DFT (r2SCAN) run on Ta5Ga2Si (I4/mcm) finished: calculated band gap E_g = 0.00 eV
hybrid DFT (HSE06) run on RhIn15Ga16Sb32 (C2) finished: calculated band gap E_g = 0.31 eV
G0W0 with spin-orbit coupling run on SrCaAl4O8 (Imm2) finished: calculated band gap E_g = 7.40 eV
r2SCAN+U run on CaNi(SO4)2 (C2/m) finished: calculated band gap E_g = 4.33 eV
G0W0 with spin-orbit coupling run on K2Pb2O3 (I213) finished: calculated band gap E_g = 2.30 eV
hybrid DFT (HSE06) run on yttrium zirconate pyrochlore finished: calculated band gap E_g = 4.41 eV
hybrid DFT (HSE06) run on thorium orthogermanate (ThGeO4) (I41/a) finished: calculated band gap E_g = 6.08 eV
r2SCAN+rVV10 run on Heusler Ru2NbAl finished: calculated band gap E_g = 0.00 eV
HSEsol run on CaAg8Mg15Ga8Te32 (I-4) finished: calculated band gap E_g = 2.12 eV
DFT (r2SCAN) run on Ba24Nb15O60(SeO4) (R3m) finished: calculated band gap E_g = 1.45 eV
DFT (r2SCAN) run on VMoO3 (R3c) finished: calculated band gap E_g = 0.50 eV
DFT (r2SCAN) run on calcium magnesium dioxide (CaMgO2) (R-3m) finished: calculated band gap E_g = 5.00 eV
G0W0 with spin-orbit coupling run on wolframite-type indium orthovanadate (P2/c) finished: calculated band gap E_g = 2.96 eV
hybrid DFT (HSE06) run on CsAsTeO6 (Imma) finished: calculated band gap E_g = 1.97 eV
DFT (r2SCAN) run on Ba2YBiO6 (C2/m) finished: calculated band gap E_g = 2.65 eV
DFT (r2SCAN) run on Nb36PdGa17C18 (P-6m2) finished: calculated band gap E_g = 0.00 eV